Computed values

At the optB88-vdW//rev-vdW-DF2 level, the surface step CH2CCH2* + O* → CH2CCH* + OH* on the (0001) face of ruthenium (remark: not checked against measurements) shows a reaction energy with each species adsorbed separately of 0.32 eV. At the optB88-vdW//rev-vdW-DF2 level, the decomposition of surface-bound CF4 to surface-bound CF3 and fluorine adatom on Mo(110) (remark: not checked against measurements) shows a reaction energy with each species adsorbed separately of -1.93 eV. According to RPBE//r²SCAN+rVV10, the reaction O-SiH(NMe2)2* → O-SiH(NMeCH2)* + HNMe2 (hydrogen transfer between ligands; following O-H* + SiH(NMe2)3 → O-SiH(NMe2)2* + HNMe2; the grafted Si is bonded to one O of the surface) on OH-terminated amorphous SiO2 (4.1 OH/nm²) (A = 1.45 nm² per surface cell) (remark: not checked against measurements; one patch of a glass that a learned potential made) has an overall reaction energy to separated products, best site found of 1.81 eV.